Simulation summary

Compound & Case & Functional & Result \\
\hline
otherwise H-covered Si(001)-2×1, with one Ge atom in the nearest like top site that isn't bonded to the site & reaction Si2H6(g) → SiH3* + SiH3* (dissociative adsorption) at the two atoms of one dimer (bare Si and bare Si), 2.36 nm² cell & r2SCAN+rVV10 & newly formed Si–Si bond length in the product (shorter of two) 2.34 Å; product Si-Si bond distance (longer of the two bonds formed) 2.34 Å \\
otherwise hydrogen-terminated Si(001) 2x1 surface with non-rebonded SB-type steps & reaction SiH3CH3(g) → SiH3* + CH3* (dissociative adsorption) at two neighbouring atoms of a step's edge (bare Si and bare Si), 4.73 nm² supercell & r2SCAN+rVV10 & length of the newly formed Si-Si bond in the product 2.35 Å; formed C-Si bond length in the final state (FS) 1.89 Å \\
H-covered Si(001)-2×1, with one C atom just under the site & reaction SiH2(g) + H* → SiH3* (insertion in a surface bond) at a surface Si atom, 2.36 nm² cell & r2SCAN+rVV10 & length of the newly formed Si-Si bond in the product 2.35 Å; formed Si-H bond length in the final state (FS) 1.49 Å \\
Si(001)-(2×1) with spectator H adatoms and a single As atom buried directly below the reaction site & reaction SiHCl3(g) → SiHCl2* + Cl* (dissociative adsorption) at the two atoms of one dimer (bare Si and bare Si), 2.36 nm² supercell & r2SCAN+rVV10 & length of the newly formed Si-Si bond in the product 2.33 Å; formed Cl-Si bond length in the final state (FS) 2.09 Å \\